Simulation summary

We ran DFT-r2SCAN on Ga3OsTb (Pm-3m, no. 221) and found that its electron-phonon coupling strength is 0.52, its relative contribution of the three lowest phonon branches to λ is 14 %, its Tc (superconducting, no 4f moments) is 1.1 K, its superconducting transition temperature from an anisotropic calculation without 4f moments is 1.3 K, its McMillan estimate of Tc with the 4f electrons treated as non-magnetic is 1.3 K and its superconducting transition temperature from the Allen–Dynes equation without 4f moments is 1.3 K.
When p-type transport in CsNbF6 (cesium hexafluoroniobate) (R-3, no. 148) is calculated with HSE06 + spin-orbit coupling (remark: The holes are so heavy that they may hop rather than move in bands, which the calculation assumes), the Seebeck coefficient (1e+18 cm⁻³ doping, 600 K) is 906 μV/K, the Seebeck coefficient (1e+19 cm⁻³ doping, 600 K) is 708 μV/K, the Seebeck coefficient (1e+20 cm⁻³ doping, 600 K) is 509 μV/K and the Seebeck coefficient (1e+21 cm⁻³ doping, 600 K) is 311 μV/K.